{"compound": "free-standing (11-20) film of 8 cation layers cut from hexagonal (P-3m1) La2O3", "system": "3.9 x 3.9 x 6.1 Å reference cell for hkl, uncovered surfaces", "method": "r2SCAN+rVV10", "remark": "not checked against measurements", "surface stress fxx (x along the 6.08 Å cell edge, tensile > 0) [N/m]": -0.29, "in-plane surface stress normal to the 6.08 Å lattice vector (positive = tensile) [N/m]": 1.51, "shear surface stress abs(f12) (axis 1 along the 6.08 Å lattice vector) [N/m]": 1.06}